Compound, System, Method, Remark, "ΔE_seg (bulk Mo substitutional reference, negative = exothermic segregation) [eV]"
Cr at the Σ17 (530)[001] symmetric tilt grain boundary in bcc Mo, "substituting for Mo 1.9 Å from the boundary plane, one solute atom per 0.87 nm²", DFT (r2SCAN), this method missed its lab check, 0.00